Cu16Ga16TeSe16S15 in P2; r²SCANh; net magnetic moment μ: 0.00 μB per atom
Ba2LaZr3AsO8 in Pmma; r2SCAN meta-GGA; net magnetic moment μ: 0.00 μB per atom
titanium oxynitrate (TiO(NO3)2) in Fdd2; HSE06 hybrid DFT; net magnetic moment μ: 0.00 μB per atom
Zn2In3Sn2N7 in P3; r²SCAN+rVV10; net magnetic moment μ: 0.00 μB per atom
Hf2WTe2 in I4/mmm; r²SCAN+rVV10; net magnetic moment μ: 0.00 μB per atom
Zr3Tl2N2 in R-3m; r2SCAN meta-GGA; net magnetic moment μ: 0.00 μB per atom
palmierite-type Ba3Nb2O8; r2SCAN meta-GGA; net magnetic moment μ: 0.00 μB per atom
silicon hexaboride (SiB6) in R-3m; r2SCAN meta-GGA; net magnetic moment μ: 0.08 μB per atom
NiGe2O6 in Pnnm; r2SCAN meta-GGA; net magnetic moment μ: 0.00 μB per atom
Y2Be2SiO7 in C2/c; r2SCAN meta-GGA; net magnetic moment μ: 0.00 μB per atom
HfV4O12 in R-3; r2SCAN meta-GGA; net magnetic moment μ: 0.00 μB per atom
Al2HfO5 in Cmcm; HSE06 hybrid DFT; net magnetic moment μ: 0.00 μB per atom